{"formula": "CoRh3", "sg": "Imm2, no. 44", "xc": "r²SCAN", "average Bader volume of Co [Å3]": 10.4, "average Bader volume of Rh [Å3]": 14.2}
{"formula": "Sr3Cu9Si2", "sg": "Immm, no. 71", "xc": "r²SCAN", "absorption cross section per particle volume (C_abs/V) for a small sphere immersed in water, 400 to 700 nm [μm²/μm³]": 27, "absorption cross section per particle volume (C_abs/V) for a small sphere immersed in water, 700 to 1350 nm [μm²/μm³]": 5.6}
{"formula": "YCu2Se3", "sg": "C2/m, no. 12", "xc": "r²SCAN", "intensity reflection coefficient at 450 nm [%]": 28, "intensity reflection coefficient at 550 nm [%]": 23, "intensity reflection coefficient at 633 nm [%]": 17, "intensity reflection coefficient at 650 nm [%]": 16}
{"formula": "Ca2RhAl3", "sg": "R-3m, no. 166", "xc": "r²SCAN", "PDOS(EF) of calcium 3d orbitals per eV per atom of Ca": 0.35, "PDOS(EF) of rhodium 4d orbitals per eV per atom of Rh": 0.47, "PDOS(EF) of aluminum 3p orbitals per eV per atom of Al": 0.39}
{"formula": "CoNi5", "sg": "P4/mmm, no. 123", "xc": "r²SCAN", "occupation n_3d per Co atom": 7.7, "DOS-weighted average of E − EF over occupied Co 3d states [eV]": -2.99, "occupation n_3d per Ni atom": 8.8, "DOS-weighted average of E − EF over occupied Ni 3d states [eV]": -2.42}
{"formula": "Zr2Sb2S7", "sg": "Imm2", "xc": "r²SCAN+rVV10", "formation energy [eV/atom]": -1.04}
{"formula": "VFe3As4", "sg": "Pm, no. 6", "xc": "r²SCAN", "occupation n_4p per As atom": 3.7, "DOS-weighted average of E − EF over occupied As 4p states [eV]": -4.20}
{"formula": "CsHgBr3", "sg": "P3_121, no. 152", "xc": "r²SCAN+rVV10 shifted to the HSE06 gap", "calculated onset–gap separation (E_onset − E_gap) [eV]": 0.47, "threshold energy for direct absorption of 10 per micrometer [eV]": 3.10, "linear absorption coefficient (direct transitions, 589 nm) [per μm]": 0.00, "ideal solar cell efficiency for a 0.5 μm thick absorber with direct absorption only [%]": 9.5}
{"formula": "V4Rh4Pt5", "sg": "I4/m, no. 87", "xc": "r²SCAN", "cell volume per atom [Å3/atom]": 14.2}
{"formula": "Ru2Sb3As", "sg": "Pm, no. 6", "case": "121Sb Mössbauer spectroscopy", "xc": "r²SCAN", "mean isomer shift δ with respect to InSb [mm/s]": -0.07}
{"formula": "PuCdPN", "sg": "R-3m, no. 166", "xc": "r²SCAN", "formation energy [eV/atom]": -0.88}
{"formula": "Ba3YAs3", "sg": "P2_1/c, no. 14", "xc": "r²SCAN+rVV10", "principal EFG component Vzz at the Y site [×10²¹ V/m²]": 5.95, "asymmetry parameter η of the Y EFG tensor": 0.44}
{"formula": "C2H9CoNO7P2", "sg": "P-1", "xc": "r²SCAN+U+rVV10", "B0 [GPa]": 42}
{"formula": "CsVH2Br8", "sg": "P-1, no. 2", "xc": "r²SCAN+rVV10", "abs(CQ) for V [MHz]": 2.50, "highest ν_NQR(V) [MHz]": 0.503, "principal EFG component Vzz at the H site [×10²¹ V/m²]": 1.49, "asymmetry parameter η of the H EFG tensor": 0.01, "abs(CQ) for H [MHz]": 0.103, "highest ν_NQR(H) [MHz]": 0.078}
{"formula": "CsKLi2Te2", "sg": "P4mm, no. 99", "xc": "r²SCAN+rVV10", "valence-band hole effective mass within the ab plane [m0]": 0.78, "m*h,∥c [m0]": 5.6}
{"formula": "Sr2PtGa7", "sg": "P-4m2, no. 115", "xc": "r²SCAN", "Drude plasma energy ħΩ_p [eV]": 4.97, "root-mean-square Fermi velocity [×10⁵ m/s]": 7.99, "figure of merit ρ0λ [×10⁻¹⁶ Ω m²]": 16.8, "ωp,min [eV]": 3.36, "maximum Drude plasma frequency [eV]": 5.60, "resistivity–mean free path product along the best axis [×10⁻¹⁶ Ω m²]": 13.5}